Simulation summary

Q: What does r2SCAN give for V2Zr2Sr2O11 (R32)?
A: The mass density is 3.94 g/cm^3, the energy relative to competing phases is 118 meV atom⁻¹ and the atomisation energy per atom is 6.43 eV/atom.